Calculated properties

Within HSE, a molecule of N2 occupying an interstice in an amorphous oxide of In and Ga in the atomic ratio 1:2 (void-adjacent site where it sits as molecular N2 in charge state 0, neither N bonded to a metal, EF at the CBM, relative to N2 gas) (remark: a learned potential made the glass; not checked against measurements; without dispersion; one site in one model) is found to have an E_form, charge state 0 of 2.47 eV.

Within ωB97M(2)//PBE0-D3(BJ), the gas-phase reaction W(NtBu)2(NMe2)2 + NH3 → W(NtBu)2(NH2)(NMe2) + HNMe2 (remark: not checked against measurements) is found to have a reaction enthalpy at 298 K of 16.8 kJ/mol.

cyclo[C(CH2CH3)CH2CH2CH2CH]* on Al/Ir-terminated IrAl(110) was studied in detailed balance with unit sticking on r²SCAN+rVV10//rev-vdW-DF2 (remark: the same calculation in rev-vdW-DF2 missed its lab check on binding energies), where its base-10 logarithm of the desorption rate constant in s⁻¹ at 200 °C equals 3.0, its base-10 logarithm of the desorption rate constant in s⁻¹ at 300 °C equals 5.6 and its base-10 logarithm of the desorption rate constant in s⁻¹ at 400 °C equals 7.5.

Randomly placed interstitial O atoms in Ir (space group Fm-3m) (12.0 per 100 lattice sites) was studied in r²SCAN on PBEsol geometries, where its density of states at the Fermi level equals 0.89 states/(eV atom).

Within r²SCAN+rVV10, polar orthorhombic (Pca21) HfO2 with Nd on 6.25% of the cation sites and compensating vacancies on 1.56% of the O sites ((001) film at +2% biaxial strain, one quasi-random Hf30Nd2O63 cell) is found to have a mean Born dynamical charge of Nd of 4.12 e, a mean Born dynamical charge of Hf of 5.17 e and a mean Born dynamical charge of O of -2.59 e.

Within scalar-relativistic r²SCAN, the rubidium–niobium neutral-atom pair in isolation (for the lowest-energy unrestricted determinant found) is found to have an excess of α over β electrons at an interatomic distance of 0.7 Å of 2, an excess of α over β electrons at an interatomic distance of 0.8 Å of 2, an excess of α over β electrons at an interatomic distance of 0.9 Å of 2, an excess of α over β electrons at an interatomic distance of 1 Å of 2, an excess of α over β electrons at an interatomic distance of 1.1 Å of 0.00 and an excess of α over β electrons at an interatomic distance of 1.2 Å of 0.00.

Within r²SCAN, the Sr_Cu defect in cuprite Cu2O is found to have a Q_Bader(Sr), q = +1 of 1.54 e.

Within rev-vdW-DF2, Sn-for-B substitution in a suspended h-BN monolayer (remark: depends on the cell's size; a lower bound, as the guest's own compounds aren't counted; not checked against measurements) is found to have an E_f(q = 0), B-rich, μ_Sn = μ(α-Sn) of 5.78 eV and an E_f(q = 0), N-rich, μ_Sn = μ(α-Sn) of 3.23 eV.

The reaction OH* + EtOH → OEt* + H2O (EtOH = ethanol) on amorphous TiO2 with 4.1 OH/nm² (A = 1.46 nm² per cell) was studied in r²SCAN+rVV10 (remark: not checked against measurements; one patch of a glass that a learned potential made), where its reaction energy with the products still adsorbed, referenced to the separated reactants equals -0.65 eV, its net reaction energy with reactants and products at infinite separation equals 0.13 eV and its E_des of the gaseous product equals 0.78 eV.

The Pt_i defect in GaInZnO4 (space group R3m) was studied in r²SCAN with HSE06 band edges (remark: a lower state may be missing; an unsure finite-size correction), where its ZPL (e⁻ capture at q = +4) equals 1.76 eV and its Franck-Condon shift dFC for capture of an electron by a center of charge +4 equals 1.61 eV.

The reaction In* + 3 F* + 3 Sn(acac)2(g) → In vacancy + In(acac)3(g) + 3 SnF(acac)(g) at a top In atom (originally bonded to 3 O and 3 F) on F-covered bixbyite In2O3(111) with 3.4 F atoms per nm² (surface area of 1.78 nm² per cell) was studied in RPBE//r²SCAN+rVV10 (remark: r2SCAN+rVV10 missed its lab check on which materials etch), where its net reaction energy per atom removed equals 1.53 eV.

the gas-phase dissociative ionization e⁻ + InMe2(NHMe) → InMe(NHMe)⁺ + CH3 + 2 e⁻ was studied in ωB97M-V//ωB97X-D3(BJ) (remark: not checked against measurements), where its thermodynamic threshold (T = 0 K) equals 8.89 eV.